Calculated properties

| compound | space group | system | functional | remark | work function [eV] |
|---|---|---|---|---|---|
| CrPd$_4$(001) surface | I4/m, tetragonal | d$_{slab}$ = 7.7 Å | MS1 | not the ground state | 4.71 |
| CaPtAl | P-62m | (10-10) surface, 17.8 Å film | MS1 | - | 2.69 |
| CuAlGe | F-43m | (110) surface, 10.1 Å film | DFT (LDA) | - | 4.79 |
| Ga$_5$RhZr$_3$(10$\bar{1}$0) surface | P$\bar{6}$2m, hexagonal | d$_{slab}$ = 22.9 Å | DFT (PBEsol) | - | 3.62 |
| CoY$_3$(001) surface | Pnma, orthorhombic | d$_{slab}$ = 9.3 Å | hybrid DFT (HSE06) | - | 3.28 |
| AlLa$_3$Zn$_2$(110) surface | P4/mmm, tetragonal | d$_{slab}$ = 7.8 Å | BEEF-vdW | - | 3.31 |
| Fe$_3$Si(0001) surface | P6$_3$/mmc, hexagonal | d$_{slab}$ = 8.1 Å | DFT (r2SCAN) | doubtful | 4.84 |
| AgAu$_6$Sn$_8$(10$\bar{1}$1) surface | R$\bar{3}$, rhombohedral | d$_{slab}$ = 13.1 Å | DFT (r2SCAN) | - | 4.41 |
| Co$_2$Cu$_5$(100) surface | C2/m, monoclinic | d$_{slab}$ = 12.3 Å | optPBE-vdW | - | 4.84 |
| AsPRh(001) surface | P2$_1$/c, monoclinic | d$_{slab}$ = 11.0 Å | TASK | - | 4.73 |
| In$_2$O$_5$V(001) surface | Cmcm, orthorhombic | d$_{slab}$ = 15.4 Å | MVS | - | 4.80 |
| ordered RuGe$_{0.5}$Si$_{0.5}$(110) surface | Fm$\bar{3}$m, cubic | d$_{slab}$ = 6.3 Å | hybrid DFT (HSE06) | - | 4.81 |